Simulation summary

At the the study of doping limits (r2SCAN, against HSE06's band edges) level, Cs13NaMgGe16 (P21/c) shows a p-type doping limit above the valence-band top of 0.95 eV, a n-type doping limit below the conduction-band bottom of 0.65 eV and a lower doping limit of 0.65 eV.